DFT results

Crystal	Space group	Case	Functional	Remark	Result	experiment
RuPdO4	Cmmm, no. 65	-	r2SCAN meta-GGA	-	calculated band gap 0.00 eV	-
palmierite-type strontium orthovanadate	-	strontium-site lead (Pb_Sr) (10-fold site), substitution level 1/6	DFT-LDA	-	calculated widest gap near the Fermi level 3.557 eV; calculated gap between filled and empty levels 3.557 eV	undoped Sr3V2O8 (rhombohedral, R-3m): optical gap = 3.85 eV (fundamental absorption boundary, optical absorption)
MnPdP	P4/nmm, no. 129	neutral phosphorus monovacancy (V_P), 24-atom supercell	PBEsol+DMFT	-	largest lasting moment of a d shell in the paramagnet 2.831 μB; largest instantaneous moment of a d shell 3.151 μB	-
Ba2IrO4	I4/mmm, no. 139	iridium-site tellurium (Te_Ir), substitution level 1/5	HSE06 hybrid DFT	-	substitution energy -0.72 eV	-
Sr2ZnSb2	Ibam, no. 72	antimony-site germanium (Ge_Sb), substitution level 1/12	MACE-MPA-0 (machine-learned potential)	-	substitution energy 1.12 eV	-
NbCr	Pm-3m, no. 221	neutral chromium on the niobium site (Cr_Nb), 32-atom supercell	r2SCAN meta-GGA	-	density of states within about 0.4 eV of the Fermi level 0.992 states/eV per atom	-
Y2Sn3Si	C2221, no. 20	-	r2SCAN meta-GGA	doubtful: it includes the strain energy of another functional's geometry	energy of mixing from YSi2 and YSn2 in the I41/amd structure 66.03 meV/atom	-
BaRh2Sb	R-3m	(10-10) surface, 7.8 Å film	MACE-MPA-0 (machine-learned potential)	-	surface energy 0.90 J/m²	-